crystal & space group & case & functional & result \\
\hline
PbAl$_2$Te$_4$ & #97 & - & r2SCAN meta-GGA & magnetic moment per atom 0.00 μB per atom \\
AuGaSe$_2$ & #72 & temperature: 300 & Boltzmann equation in PET-MAD, on a structure that the potential relaxed and DFT didn't & relative weight of the Wigner coherence term in κ$_{lat}$ at 300 K (BTE with an ML interatomic potential) 1.88 %; relative contribution of four-phonon processes to the scattering of heat-carrying modes at 300 K, from the Boltzmann transport equation with a machine-learned potential 16.1 %; κ-weighted median phonon MFP (MLIP, BTE, 300 K) 20.3 nm; κ$_L$ along a at 300 K (MLIP, BTE) 4.75 W/m·K; κ$_{lat}$ along the b axis at 300 K from the phonon Boltzmann equation with a machine-learned potential 0.51 W/m·K; c-axis lattice thermal conductivity at 300 K from the Boltzmann transport equation with a machine-learned potential 4.81 W/m·K \\
PtSe$_2$ (platinum(IV) selenide) & #164 & temperature: 300 & Boltzmann equation in PET-MAD, on a structure that the potential relaxed and DFT didn't & relative weight of the Wigner coherence term in κ$_{lat}$ at 300 K (BTE with an ML interatomic potential) 0.11 %; relative contribution of four-phonon processes to the scattering of heat-carrying modes at 300 K, from the Boltzmann transport equation with a machine-learned potential 4.5 %; κ-weighted median phonon MFP (MLIP, BTE, 300 K) 106.2 nm; κ$_L$ along a at 300 K (MLIP, BTE) 52.17 W/m·K; κ$_{lat}$ along the b axis at 300 K from the phonon Boltzmann equation with a machine-learned potential 52.17 W/m·K; c-axis lattice thermal conductivity at 300 K from the Boltzmann transport equation with a machine-learned potential 2.56 W/m·K \\
K2GaVO4 & Pbca & - & r2SCAN+U & density ρ 3.51 g/cm3; E$_{compound}$ − E$_{competing}$ phases 74 meV per atom \\
Ta3Ir4In2Sb3 & P-43m & (100) surface & r2SCAN+rVV10 & E$_{vac}$ − E$_{VBM}$ 4.52 eV \\
GaF$_3$ (gallium(III) fluoride) & #167 & - & r2SCAN meta-GGA & magnetic moment per atom 0.00 μB per atom \\
WP (tungsten monophosphide) & #187 & (10-11) surface plane & r2SCAN meta-GGA & specific surface energy 1.96 J/m² \\
AlSi4As & P3m1 & - & HSE06 hybrid DFT & calculated E$_g$^dir 2.05 eV; calculated band gap with SOC 1.27 eV \\
InGa$_{12}$AlN$_{14}$ & #26 & - & HSE06 hybrid DFT & calculated VBM–CBM gap 2.96 eV \\
TlPO$_3$ (thallium(I) metaphosphate) & #62 & gap: G0W0 & the Bethe-Salpeter equation (on r2SCAN's bands) & E$_b$^BSE (lowest singlet exciton) 0.753 eV; energy of the first bright exciton relative to the lowest singlet exciton 0.000 meV; energy difference ΔE between the first non-dark singlet state and the lowest singlet state 0.000 meV; total oscillator strength density of the lowest-lying bright exciton 6.10 per nm³; lowest bright exciton oscillator strength for optimally polarised light 18.3 per nm³; exciton singlet–triplet splitting 768.5 meV \\
La$_3$Pd$_2$O$_6$ & #139 & - & r2SCAN meta-GGA & bulk modulus K 139 GPa \\
BaPbTi$_2$O$_6$ & #107 & - & r2SCANh & total (electronic + ionic) dielectric constant 73.6 \\
Pd$_2$HfS$_6$ & #164 & - & HSE06 hybrid DFT & calculated E$_g$^dir 1.48 eV \\
Ag$_6$NiGe$_2$O$_6$ & #162 & - & r2SCAN meta-GGA & density ρ 8.08 g/cm3; E$_{compound}$ − E$_{competing}$ phases -17 meV per atom; cohesive energy 4.07 eV per atom; DOS at the Fermi level 0.06 per eV per atom \\
HfAl$_3$ (hafnium trialuminide) & #123 & - & r2SCAN meta-GGA & bulk modulus K 115 GPa \\
Ti6O9(BO3)N & P-6 & - & r2SCAN, of the electrons alone, at long wavelengths & double refraction 0.236; n 2.444 \\